DD-r²SCAN run on 4H-silicon carbide in P6_3mc, scandium-on-silicon substitution adjacent to a phosphorus-on-silicon substitution (Sc_Si–P_Si), charge-state-specific ground-state geometry (remark: not checked against measurements) finished: lowest diagonal component of the elastic dipole tensor in its principal axes, for charge state +1 and a Fermi level at the valence band edge (positive if it swells the crystal) = 1.8 eV, elastic dipole tensor, middle principal component, q = +1, EF at VBM, positive if the defect expands the lattice = 11.3 eV, highest principal component of the elastic dipole tensor, P_max (charge state +1, Fermi level at the valence band maximum, positive for expansion of the host) = 15.2 eV
DD-r²SCAN run on ferroelectric orthorhombic hafnia, strontium-on-hafnium substitution adjacent to a strontium-on-hafnium substitution (Sr_Hf–Sr_Hf), charge-state-specific ground-state geometry (remark: the supercell may bias an open shell's anisotropy; not checked against measurements) finished: lowest eigenvalue of the elastic dipole tensor in charge state 0 (positive for lattice expansion) = 30.2 eV, intermediate eigenvalue of the elastic dipole tensor in charge state 0 (positive for lattice expansion) = 41.4 eV, elastic dipole tensor, max. principal value (q = 0, > 0 for expansion) = 46.8 eV